Simulation summary

2H-ZnS, [0001] axis strained by +1%, remaining dimensions unchanged by PET-OMAD-S (machine-learned potential) -> total energy per atom referenced to zero strain 0.850 meV atom⁻¹, applied uniaxial stress (σ > 0 for tension) 1.420 GPa
Sn5PbBa4O15 (space group P4/mmm), [100], [001] shear strain component = +2.25% by PET-OMat-S+D3(BJ) (machine-learned potential) -> total energy per atom referenced to zero strain 1.976 meV atom⁻¹, τ 1.965 GPa
K2SiF6 (space group Fm-3m), +1% biaxial strain in (111), no Poisson relaxation by PET-MAD-S 1.6+D3(BJ) (machine-learned potential) -> total energy per atom referenced to zero strain 0.505 meV atom⁻¹, ⟨σ∥⟩ (tension positive) 0.586 GPa
TiO2 (space group Fd-3m), +2.4% biaxial strain in (001), no Poisson relaxation by Buckingham (force field) -> total energy per atom referenced to zero strain 14.19 meV atom⁻¹, ⟨σ∥⟩ (tension positive) 3.542 GPa
Ag3AsSe3 (space group R3c), (0001) in-plane biaxial strain of -3% by PET-MAD-S 1.6 (machine-learned potential) -> total energy per atom referenced to zero strain 3.472 meV atom⁻¹, ⟨σ∥⟩ (tension positive) -0.655 GPa
SiGe2N4 (space group I-42d), -1.5% biaxial strain in (001), no Poisson relaxation by PBEsol -> total energy per atom referenced to zero strain 7.555 meV atom⁻¹, ⟨σ∥⟩ (tension positive) -7.398 GPa
In5CdLi6 (space group P3m1), (0001) in-plane biaxial strain of -1.6% by MACE-MPA-0 (machine-learned potential) -> total energy per atom referenced to zero strain 2.895 meV atom⁻¹, ⟨σ∥⟩ (tension positive) -1.517 GPa
TaAu3S2Te2 (space group Cmm2), (010) in-plane biaxial strain of -0.8% by MACE-MPA-0 (machine-learned potential) -> total energy per atom referenced to zero strain 0.428 meV atom⁻¹, ⟨σ∥⟩ (tension positive) -0.309 GPa
SnO, sheet, +2% biaxial strain in its plane by SevenNet-0 (machine-learned potential) -> total energy per atom referenced to zero strain 6.178 meV atom⁻¹, mean normal membrane stress (tension positive) 1.263 N/m
MgSnCd2O4 (space group Pmm2), (001) in-plane biaxial strain of -0.8% by PET-MAD-S 1.6 (machine-learned potential) -> total energy per atom referenced to zero strain 0.716 meV atom⁻¹, ⟨σ∥⟩ (tension positive) -0.922 GPa
ReO3-type WO3, (110) in-plane biaxial strain of +1.5% by PBEsol -> total energy per atom referenced to zero strain 8.189 meV atom⁻¹, ⟨σ∥⟩ (tension positive) 6.387 GPa
AlInSc3N5 (space group Cm), (100) in-plane biaxial strain of +3.6% by SevenNet-l3i5+D3(BJ) (machine-learned potential) -> total energy per atom referenced to zero strain 33.47 meV atom⁻¹, ⟨σ∥⟩ (tension positive) 12.89 GPa
GaIn3P3As (space group Pmm2), (001) in-plane biaxial strain of +1.2% by PET-OMat-S+D3(BJ) (machine-learned potential) -> total energy per atom referenced to zero strain 1.893 meV atom⁻¹, ⟨σ∥⟩ (tension positive) 1.010 GPa
CuNaO (space group I4/mmm), -3% [100] uniaxial strain by PBE -> total energy per atom referenced to zero strain 3.008 meV atom⁻¹, applied uniaxial stress (σ > 0 for tension) -1.973 GPa
TiZrMg4O8 (space group C2/m), +4.5% [001] uniaxial strain by MACE-MPA-0+D3(BJ) (machine-learned potential) -> total energy per atom referenced to zero strain 15.82 meV atom⁻¹, applied uniaxial stress (σ > 0 for tension) 9.705 GPa
Hf2MgCaP4 (space group P4/mmm), [110], [001] shear strain component = +2.25% by PBE -> total energy per atom referenced to zero strain 1.344 meV atom⁻¹, τ 0.997 GPa
Cr2F5 (space group C2/c), -0.75% uniaxial strain along [010] by PET-OMat-S (machine-learned potential) -> total energy per atom referenced to zero strain 0.322 meV atom⁻¹, applied uniaxial stress (σ > 0 for tension) -0.993 GPa
Fe2Mn (space group Cmmm), (001) in-plane biaxial strain of +1% by MEAM (force field) -> total energy per atom referenced to zero strain 2.258 meV atom⁻¹, ⟨σ∥⟩ (tension positive) 2.972 GPa
W3V (space group Cmmm), (001) in-plane biaxial strain of +1% by PET-MAD-S 1.6 (machine-learned potential) -> total energy per atom referenced to zero strain 3.825 meV atom⁻¹, ⟨σ∥⟩ (tension positive) 3.964 GPa
SiGe (space group Pmm2), (001) in-plane biaxial strain of +3% by PET-MAD-S 1.6 (machine-learned potential) -> total energy per atom referenced to zero strain 14.97 meV atom⁻¹, ⟨σ∥⟩ (tension positive) 3.640 GPa
Al3GaP2As2 (space group Pm), [001] axis strained by +2.4%, remaining dimensions unchanged by GFN1-xTB (tight binding) -> total energy per atom referenced to zero strain 4.419 meV atom⁻¹, applied uniaxial stress (σ > 0 for tension) 2.624 GPa
MnSe (space group I-4m2), +1% biaxial strain in the (110) plane by MACE-MPA-0 (machine-learned potential) (remark: doubtful) -> total energy per atom referenced to zero strain 0.696 meV atom⁻¹, ⟨σ∥⟩ (tension positive) 0.415 GPa
TiWO4 (space group Cmmm), (010) in-plane biaxial strain of +3% by MACE-MPA-0 (machine-learned potential) (remark: doubtful: it relaxed to a cell whose proportions differ from the given one's by over 8%) -> total energy per atom referenced to zero strain 24.38 meV atom⁻¹, ⟨σ∥⟩ (tension positive) 10.89 GPa
Zn2Cd3S3Se2 (space group Cm), +0.75% [001] uniaxial strain by Stillinger-Weber (force field) -> total energy per atom referenced to zero strain 0.428 meV atom⁻¹, applied uniaxial stress (σ > 0 for tension) 0.757 GPa